First-principles data

r2SCAN gives Co2Mo (Fd-3m) a formation energy of 0.06 eV atom⁻¹.
PBEsol+D3(BJ) predicts that Zn3STe2 (Cmc21) (remark: doubtful: it includes the strain energy of another functional's geometry) has a formation energy of -0.47 eV atom⁻¹.
MACE-MPA-0 (machine-learned potential) predicts that Ru6Ge2Si (P-6) has a formation energy of -0.06 eV atom⁻¹.
r2SCAN gives B4PAsSb2 (R3m) a formation energy of 0.13 eV atom⁻¹.
HSE06 gives NbRb2SeI2Br3 (Fmm2) a formation energy of -1.30 eV atom⁻¹.
r2SCAN+D3(BJ) predicts that ZnCaO2 (P3121) has a formation energy of -2.37 eV atom⁻¹.
optB86b-vdW gives Ba4N2HCl (R-3m) (remark: doubtful: it includes the strain energy of another functional's geometry) a formation energy of -1.13 eV atom⁻¹.
r2SCAN+D4 predicts that GaK3P2O8 (C2/m) (remark: doubtful: it includes the strain energy of another functional's geometry) has a formation energy of -2.47 eV atom⁻¹.